compound	space group	case	method	remark	workfunction [eV]
Hf₄BiAsP₂(112̄0) slab	P6̄m2, no. 187	thickness t = 9.3 Å	HSE06	-	3.99
CaMg₅Cu₂(010) slab	Immm, no. 71	thickness t = 12.3 Å	r²SCAN-L	-	3.39
ordered Sb₂S₀.₅Te₂.₅	-	point defect As_Te (site 3 of 3) in a sheet, 1 in every 10 substituted	PBEsol	-	4.92
LaRhPF(100) slab	P4/nmm, no. 129	thickness t = 9.7 Å	PBEsol	-	3.64
La₆GeTe₃S₂(010) slab	C2/m, no. 12	thickness t = 19.3 Å	HSE06	-	2.39
MgHfSn2	R-3m	(11-20) surface, 8.3 Å film	r²SCAN+SOC	-	3.87
V₅Ge(100) slab	Cmmm, no. 65	thickness t = 6.2 Å	HSE06	-	4.92
Ir₂Cu₃Al₃(112̄0) slab	P3m1, no. 156	thickness t = 10.4 Å	r²SCAN+SOC	-	4.72
ZrNbSb(100) slab	Pnma, no. 62	thickness t = 11.0 Å	HSEsol	-	2.99
SrPd₂Si₂	-	(100) slab, approx. thickness 8 Å, Pt instead of the outermost Pd	TM	-	3.83
Sc₃SnO(100) slab	P4/mbm, no. 127	thickness t = 6.2 Å	MGGAC	-	2.71
Sr₄Zn(101) slab	I4/m, no. 87	thickness t = 11.2 Å	PBEsol	-	2.51
SrPtZn(101̄0) slab	P6̄2m, no. 189	thickness t = 12.5 Å	LDA	-	2.63
Ag₂V₃S₆Te(101̄0) slab	P6̄2m, no. 189	thickness t = 14.1 Å	r2SCAN	-	4.75
Co₂PtSi₂	-	(100) slab, about 13 Å thick, orientation given in the ordered crystal's axes, with iridium in place of the outermost cobalt	HSE06	-	4.84
Sr₂Cu₃Al₆	-	(101̄0) slab, about 13 Å thick, orientation given in the ordered crystal's axes, with silver in place of the outermost copper	HSE06	-	3.11
Hf2FeCu	P4/mmm	(110) surface, 6.6 Å film	r2SCAN	doubtful	4.13
Ir2CoGe4	-	(110) film, about 10 Å thick (on the ordered crystal's own axes), with Si for the outermost Ge	LDA	-	5.03
half-Heusler YbPdBi(110) slab	-	thickness t = 11.7 Å	PBEsol	-	3.83
Ir₄Ni(100) slab	I4/m, no. 87	thickness t = 11.9 Å	vdW-DF3-opt2	-	5.29
CaRhN(110) slab	P4/mmm, no. 123	thickness t = 7.5 Å	PBEsol	doubtful	3.65
Ru₄CuAl₅(110) slab	P4/mmm, no. 123	thickness t = 8.5 Å	BEEF-vdW	-	4.93
Hf3ZrFe4	P4/mmm	(110) surface, 4.4 Å film	PBEsol	-	3.93
HfIrCoAl(110) slab	F4̄3m, no. 216	thickness t = 6.5 Å	r2SCAN	doubtful	4.30